Crystal	Space group	Method	Remark	Bulk modulus [GPa]	expt.
HfTi5Cr2N8	I4/mmm, no. 139	PET-OMat-S (machine-learned potential)	not the ground state	245	-
gallium antimonide	-	PBEsol	doubtful: the k-mesh, or the interpolation on it, may be too coarse	44	bulk modulus = 56.3 GPa (zincblende)